Calculated properties

[r²SCAN] Y2MgZr3N6 [C2/m, No. 12]: small-sphere absorption in water over the 400–700 nm range = 9.8 μm²/μm³, small-sphere absorption in water over the 700–1350 nm range = 32 μm²/μm³
[r²SCAN] Y2Ni2Se [R-3m, No. 166]: electric field gradient Vzz at Se = 1.09 ×10²¹ V/m², η of the EFG at Se = 0.00
[r²SCAN] La3MgIn12 [P4/mmm, No. 123]: mean Bader atomic volume of lanthanum = 24.0 Å^3, mean Bader atomic volume of magnesium = 7.9 Å^3, mean Bader atomic volume of indium = 28.5 Å^3
[r2SCAN+rVV10] La3Te2S [C2/m]: shear modulus G = 31.1 GPa, tensile modulus = 80.7 GPa, Poisson's ratio ν = 0.30, density = 6.32 g/cm^3, bulk modulus B = 65.9 GPa, elastic anisotropy (universal index) = 3.2